{"compound": "MgCdHfGeO6", "space_group": "R3", "method": "SevenNet-0 (machine-learned potential)", "lowest zone-center optical phonon frequency (negative if imaginary) [cm-1]": 86.31}
{"compound": "Ba2AgSb", "space_group": "Fm-3m", "method": "MACE-MPA-0 (machine-learned potential)", "lowest zone-center optical phonon frequency (negative if imaginary) [cm-1]": 58.33}
{"compound": "WC-type CrC", "space_group": "P6̄m2, no. 187", "method": "PBE", "lowest zone-center optical phonon frequency (negative if imaginary) [cm-1]": 541.3}
{"compound": "wurtzite CuCl", "space_group": "P63mc", "method": "revPBE", "lowest zone-center optical phonon frequency (negative if imaginary) [cm-1]": 37.94}